Calculated properties

crystal; symmetry; system; theory; remark; result
gaseous Si(NHSiMe3); -; name: (trimethylsilylamido)silicon; binary-encounter-Bethe (BEB) theory on G0W0 levels//ωB97X-D3(BJ); not checked against measurements; "electron-impact ionization rate coefficient (Maxwellian electrons, kT = 2 eV) 1.3e-15 m³/s; electron-impact ionization rate coefficient (Maxwellian electrons, kT = 3 eV) 7e-15 m³/s; electron-impact ionization rate coefficient (Maxwellian electrons, kT = 5 eV) 3.5e-14 m³/s; electron-impact ionization rate coefficient (Maxwellian electrons, kT = 10 eV) 1.6e-13 m³/s"
Mo/o-Hf0.5Zr0.5O2/Mo stack in short circuit ((001)-oriented Pca2_1 film, (110)-oriented metal); -; 8 cation planes thick, ordered alloy, bcc Mo strained to fit the film, abrupt single-domain model, polarization counted from cubic fluorite, with 1 O added for each outermost cation at its top interface; r2SCAN+rVV10; "not checked against measurements; such voltages were far off in lab checks, mostly with the wrong sign"; built-in voltage (top electron barrier minus bottom, at zero displacement field) 0.22 V
tetragonal polymorph of Hf0.75Zr0.25O2 (P42/nmc) with germanium replacing 3.12% of the host cations; -; stress-free, one quasi-random Hf23Zr8GeO64 cell; r2SCAN+rVV10; -; "mean Born effective charge of Ge 3.85 e; mean Born effective charge of Hf 5.29 e; mean Born effective charge of Zr 5.37 e; mean Born effective charge of O -2.63 e"
Al2O3 film on the As-terminated In0.5Ga0.5As(001) substrate; -; "O vacancy with added F (charge +1; 0.9 Å into the amorphous Al2O3 from the interface; nearest its centre are F at 0.0 Å, Al at 1.8 Å and Al at 1.9 Å) in a stack"; PBEsol on HSE06 geometries; "atoms' shifts narrowly missed their lab check; one small model of the interface; the alloy is an ordered stand-in"; "initial-state As 3d binding-energy shift caused by the defect (one atom 3.6 Å from the defect's centre) 0.21 eV; initial-state As 3d binding-energy shift caused by the defect (one atom 3.7 Å from the defect's centre) 0.25 eV; initial-state Al 2p binding-energy shift caused by the defect (one atom 3.8 Å from the defect's centre) 0.21 eV"
Ta2AlC; P63/mmc; Nb diffusion by exchange with a vacancy, on Al's site, paired with a vacancy of Al; RPBE on r2SCAN geometries; "not checked against measurements; activation energies built on it missed their lab check"; "migration barrier (within the (001) plane) 1.21 eV; top of the highest hop in which the guest moves (above the lowest guest-vacancy pair) 1.21 eV"
α-GaN; -; Cd incorporated on the Ga sublattice, charge 0, spin 1/2, about Cs symmetry, nucleus: N with 3 Ga at 1.90 to 1.92 Å and 1 Cd at 2.14 Å, 3.56 Å from the atom with the most spin, mean of 2 alike; DD-PBE0 on HSE06 geometries; -; "isotropic ¹⁴N hyperfine coupling a 1.44 MHz; axial ¹⁴N hyperfine coupling b (A∥ = a + 2b) 3.07 MHz; quadrupole coupling eQVzz/h of ¹⁴N -0.77 MHz; net spin on the atom (in its Voronoi cell) 0.056 electrons"
clean monoclinic HfO2(001) slab; -; "surface Hf atom (bonded to 4 O, and to O of the adsorbate; 0.7 Å below the adsorbate-free surface's top heavy atom) beside intact adsorbed AlMe2(OiPr), coverage 0.95 per nm²"; HSE06 ΔSCF on r2SCAN+rVV10 geometries; "its lab check passed, but had no case like this; the surface is metastable, as it has a lower form; its calibration, in a metal, may not carry over; at best metastable, as a reacted form is lower; a bond of the surface opens; less sure for a transition metal in a compound"; core-level Hf 4f7/2 binding energy (from the vacuum level of the adsorbate-free surface, calibrated to one measured line) 22.13 eV
bare β-Si3N4(0001); -; "surface Si atom (bonded to 3 N, and to I of the adsorbate; 0.2 Å below the adsorbate-free surface's top heavy atom) beside reacted SiH2I2 (split into H2ISi (on N and Si) and I (on Si)), coverage 0.67 per nm²"; r2SCAN on r2SCAN+rVV10 geometries; "the surface is metastable, as it has a lower form; other products may be lower"; "Bader charge of Si (ground state) 2.85 e; Bader charge of Si (with the core hole, counting its charge) 2.31 e"
substitutional point defect Mn_B in an unsupported h-BN monolayer; -; -; r2SCAN+rVV10; "the conduction band edge is a weakly bound state; such values missed their lab check"; "transition level below conduction band (+1/0) 4.63 eV; transition level below conduction band (0/-1) 2.02 eV"
slab model of the antipolar orthorhombic Pbca ZrO2 (100) surface (free-standing, 6 cation layers); -; indexed on a 10.1 × 5.3 × 5.1 Å cell, with 1 NH3 taken up on each face per 27 Å² cell; r2SCAN+rVV10; "not checked against measurements; the bare film is only metastable; sensitive to the arrangement of H"; change in ionisation energy from the bare film (from the bulk band edge, mean of both faces) -2.00 eV
amorphous In-Ga-Zn oxide (In:Ga:Zn = 3:1:1); -; "Zn atom (neighbours O at 1.95, 1.97, 2.03 and 2.07 Å; nearest metal In at 3.10 Å), defect-free, quenched sample 5"; r2SCAN ΔSCF; "not checked against measurements; a learned potential made the glass"; core-level Zn 2p binding-energy shift (relative to its element's mean in the defect-free film) 0.12 eV
Ge (Fd-3m) with Se on 0.781% of the Ge sites (3.4×10²⁰ cm⁻³); -; periodic array of neutral dopants, at the undoped r2SCAN lattice, no spin-orbit coupling, conduction band edge taken at L; TASK on r2SCAN geometries; "not checked against measurements; the band edge that is followed isn't the host's outermost in this method; its carriers are neither clearly free nor bound"; theoretical change in the band gap on doping (between the host-like band edges) -0.031 eV
H interstitial close to the Si(001)/Si3N4 interface; -; 1.5 Å into the amorphous Si3N4 from interface 2, bonded to 1 N at charge +1, bonded to 1 Si at charge -1; HISS; "one site in one model; shallow levels aren't counted"; stable charge across the gap of Si 1 e
ZrO2 (polar orthorhombic, No. 29) doped with Y and W on 12.5% and 6.25% of the cation sites respectively; -; stress-free, one quasi-random Zr26Y4W2O64 cell, uniform polarization reversal with the polar and spacer layers swapping roles; r2SCAN+rVV10; not checked against measurements; "switching barrier 21.0 meV per formula unit; energy of the reversed state relative to the start, with the dopants left in place 3.0 meV per formula unit; spontaneous polarization (half the charge switched along c) 48.0 μC/cm²"
SiO2(0001) (α-quartz) bearing 9.7 F nm⁻²; -; etch step (*O)2SiF2 + Cl(g) → (*O)SiClF2 + *O• (Cl• breaking the Si-O back bond, from the Si side), 1.44 nm² cell; RPBE//r2SCAN+rVV10; "not checked against measurements; without the halogen atom's spin-orbit coupling"; "adsorption energy before reaction (negative if bound) 0.09 eV; reaction energy (from the separated reactants to the product) 1.21 eV"
silver replacing one silicon atom 2.3 Å beneath the tetragonal MoSi2(110) surface terminated by molybdenum and silicon; -; -; RPBE on rescaled rev-vdW-DF2 geometries; the same calculation in rev-vdW-DF2 missed its lab check on pure metals; substitution energy (Ag taken from solid Ag, Si returned to solid Si) 3.15 eV